Simulation summary

r2SCAN+rVV10 gives Mn2PtTe3I2 (P-3m1) a mass per unit volume of 6.56 g/cm3, an energy relative to competing phases of 47 meV/atom and a crystal binding energy relative to isolated atoms of 3.49 eV per atom.